Calculated properties

* aqueous-phase Si–N bond cleavage by H2O in the silicon nitride model cluster SiF3-NHSiH3, 4 further explicit waters, in pure water, associative path: ωB97M-V/C-PCM//B3LYP-D4 (remark: this method missed its lab check; rough, as its top isn't a saddle; ωB97M-V's Si-N barriers are far below those from measured etch rates) overall free-energy barrier ΔG‡ (25 °C, largest climb from the reactants or any earlier minimum) 31.0 kJ/mol, log10(k_Eyring/s⁻¹) per bond at 25 °C in pure water 7.4
* peroxyacetic acid/HF oxidation of the Ge-H bond in the SiGe cluster model GeH(SiH3)2-H, in water, 3 further explicit waters, etchant at 1 mol/L, its parts already together, one-step oxidation: ωB97M-V/SMD//B3LYP-D4 (remark: this method missed its lab check; B3LYP-D4 and ωB97M-V disagree, so the saddle may be misplaced; probably too high, as this functional overestimates saddles with a long O-O bond; ωB97M-V's barriers for Ge and SiGe are far above those from measured etch rates) overall free-energy barrier ΔG‡ (25 °C, largest climb from the reactants or any earlier minimum) 127.3 kJ/mol, log10(k_Eyring/s⁻¹) per bond at 25 °C with 1 mol/L pre-associated etchant -9.5